Calculated properties

## CNH* decomposition to NH* and C* over Si/Ti-terminated TiSi₂(131) (C54 phase, a < b < c)
harmonic transition-state theory on r2SCAN+rVV10//rev-vdW-DF2 results
remark: the same calculation in rev-vdW-DF2 missed its lab check on barriers; the surface itself rearranges
log₁₀(k_−1/s⁻¹), reverse step, per site with θ = 1 for each reacting adsorbate, T = 300 °C: -6.3

## lead vacancy located in the (110) 180° domain wall of tetragonal PbTiO₃, coherently strained on SrTiO₃, defect in the -2 charge state at (0, 0, 0) of the non-polar reference cell, areal defect density on the wall 1/91 Å⁻²
PBEsol on r2SCAN+rVV10 geometries results
remark: not checked against measurements; uncorrected for its images' field, which can attract the wall
Eb to the domain wall (positive if attractive): 0.100 eV
unsigned energy difference of the defect between the two domains: 0.000 eV

## copper (No. 225), diffusion of interstitial He, highest-energy TS for 3D migration, He neighbors: 3 Cu
r2SCAN results
q_Bader(He): -0.11 e
V_Bader(He): 3.8 Å3

## structurally rearranged OH-functionalized amorphous Al₂O₃ surface following OH-to-Br ligand exchange at 1.8 nm⁻², 1.11 nm² surface cell
rev-vdW-DF2//r2SCAN+rVV10 results
remark: a rebuilt layer, which a real surface needn't reach; one patch of a glass that a learned potential made
surface-modification-induced change in vacuum level relative to the electrostatic potential at the slab center: 1.36 eV

## Σ3 (112) symmetric tilt grain boundary about the [11̄0] axis in CsCl-type RuAl, with Mn substituting for Al, 1.15 solute atoms/nm²
r2SCAN results
nearest-neighbor Mn-Ru distance (shortest): 2.52 Å
nearest-neighbor Mn-Al distance (shortest): 2.99 Å
net Bader charge of the Mn solute atom: 0.68 e
grain boundary expansion relative to the clean boundary, measured along the boundary normal: 0.01 Å

## wurtzite zinc(II) oxide (No. 186), C_O defect, charge -1, spin 1/2, about C1 symmetry, nucleus: Zn with 1 C at 1.95 Å and 3 O at 1.98 to 2.04 Å, 1.95 Å from the atom with the most spin
HSE06 results
remark: rough, as it's sensitive to the k-mesh; the isotropic part lacks core polarization
isotropic part of the zinc-67 hyperfine coupling: 27.1 MHz
axial component (A∥ − A_iso)/2 of the ⁶⁷Zn hyperfine tensor: 5.47 MHz

## bare W(110) versus amorphous Si3N4 with 4.3 NH2 and 4.3 NH per nm², initial uptake of tetrakis(dimethylamido)hafnium after the inhibitor isopropanol (100 Pa; a layer with a one-molecule gap in each cell wherever it stays), precursor at 10 Pa
transition-state theory on rev-vdW-DF2//r2SCAN+rVV10 (no better than guessing on published processes) results
remark: this method missed its lab check on sticking probabilities; first steps on ideal surfaces, not a film's selectivity; one patch of a glass that a learned potential made; the slab has a lower form; this approach missed its lab check on selectivity; uptake on Si3N4 is rough; uptake on W(110) is rough
log10 of the uptake selectivity for W(110) over Si₃N₄ (ratio of rates) at 150 °C: -11.2
log10 of the uptake selectivity for W(110) over Si₃N₄ (ratio of rates) at 250 °C: -9.1
log10 of the uptake selectivity for W(110) over Si₃N₄ (ratio of rates) at 350 °C: -7.6

## one Ag atom on free-standing monolayer h-BN with a four-atom hole (one N and its three neighbours) whose 6 rim atoms each carry one H
rev-vdW-DF2 on r2SCAN+rVV10 geometries results
remark: the same calculation in r2SCAN+rVV10 missed its lab check
binding energy at the global-minimum site with respect to the free atom, positive if bound: 0.24 eV
relative energy of the permeation transition state (reference: isolated atom): 0.96 eV
energy of the most strongly bound site measured from the adatom state on the pristine sheet: -0.07 eV
energy of the penetration transition state referenced to the adatom on the pristine sheet: 1.14 eV